TASK run on N dangling bond (backed by two Si) with added H near the interface of SiO2 on Si3N4 (model 2), 1.6 Å into the a-Si₃N₄ from interface 2 (remark: one site in one model; one charge is only metastable; the glass itself may hold the carrier; a lower structure may be missing; the carrier is trapped on other atoms nearby; the same calculation in HSE06 missed its lab check) finished: ε(+1/0) − E_VBM, a-Si₃N₄ = -0.53 eV